Computed values

Mg$_{14}$ZnSi in P$\bar{6}$m2, neutral vacancy on the Mg sublattice (next to 10 Mg, 1 Si and 1 Zn), 32-atom supercell, elemental reference states / PBEsol / defect formation enthalpy ΔH$_f$ 0.7 eV
Tb$_2$O$_2$Te in I4/mmm, (101) facet, slab thickness = 7.4 Å / HSE03 / total magnetic moment per atom 2.4 Bohr magnetons per atom
KAsF$_6$ in C2/m, (010) facet, slab thickness = 3.8 Å / HISS / ionisation energy 12.0 eV
Zn3Ga5 in R-3m, neutral Ga vacancy (next to 2 Ga and 4 Zn), 32-atom cell / SG4 / mean density of states in a window of roughly ±0.4 eV centred on E$_F$ 0.353 states/eV per atom
CaZn4Ge3 in P4/mmm, neutral Ge vacancy (8-fold site), 32-atom cell / r²SCAN+D3(BJ) (remark: doubtful) / mean density of states in a window of roughly ±0.4 eV centred on E$_F$ 0.227 states/eV per atom
Zr$_2$TaFe, thin film exposing the (110) face, thickness t ≈ 9 Å / PBEsol / a 4.376 angstrom / b-axis lattice constant 7.418 angstrom / avg. NN distance r$_{NN}$ 2.601 angstrom / vertical distance between the top and bottom atoms 6.740 angstrom
InSb2S4F in C2/m / LDA / CBM effective mass 0.31 m₀
Nb$_2$O$_2$F$_3$ in C2/c, (001) facet, slab thickness = 13.4 Å / r2SCAN / mean density of states in a window of roughly ±0.2 eV centred on E$_F$ 0.309 states/eV per atom